r²SCAN+rVV10 run on HfZr5MnZn5 in Imm2 finished: density of states N(E) averaged over approximately E_F ± 0.4 eV = 0.508 states/eV per atom
r²SCAN run on Hf6AlAs2 in P-62m finished: density of states N(E) averaged over approximately E_F ± 0.4 eV = 0.324 states/eV per atom, Voigt–Reuss–Hill shear modulus = 74.91 GPa, Hill Young's modulus E_H = 189.7 GPa, elastic constant C11 = 243.5 GPa, elastic constant C12 = 94.97 GPa, elastic constant C13 = 90.66 GPa
r²SCAN-L run on CaMg2Au2 in I4/mmm, Cd substituting for Mg, 1 in 10 finished: density of states N(E) averaged over approximately E_F ± 0.4 eV = 0.438 states/eV per atom
GGA-PBEsol run on LaNi4B in P-31m finished: density of states N(E) averaged over approximately E_F ± 0.4 eV = 0.564 states/eV per atom
GFN1-xTB (tight binding) run on NbMoS2Se2, 2D form finished: density of states N(E) averaged over approximately E_F ± 0.4 eV = 0.646 states/eV per atom
PBEsol+U run on NpOS in P4/nmm, no. 129, substitutional P on the S site (P_S), 1-in-8 replacement (remark: doubtful) finished: density of states N(E) averaged over approximately E_F ± 0.4 eV = 0.444 states/eV per atom, spin polarization near E_F = 45.14 %
r²SCAN+rVV10 run on PdNi4Cu3 in P2/c, no. 13, substitutional In on the Pd site (In_Pd), 1-in-4 replacement finished: density of states N(E) averaged over approximately E_F ± 0.4 eV = 0.861 states/eV per atom, cell spin magnetic moment = 9.668 μ_B, maximum spin magnetic moment on a single atom = 0.714 μ_B
DFT-LDA run on CrMnO2F2 in Cmmm, no. 65 finished: density of states N(E) averaged over approximately E_F ± 0.4 eV = 0.305 states/eV per atom, spin polarization near E_F = 97.57 %, maximum spin magnetic moment on a single atom = 4.045 μ_B